First-principles data

Compound, Space group, Method, Remark, Energy of formation [eV/atom]
HgPtW, P4/nmm, rev-vdW-DF2, doubtful: it includes the strain energy of another functional's geometry, -0.02
ZnNa2SiTe4, I-4, r2SCAN+D4, doubtful: it includes the strain energy of another functional's geometry, -0.61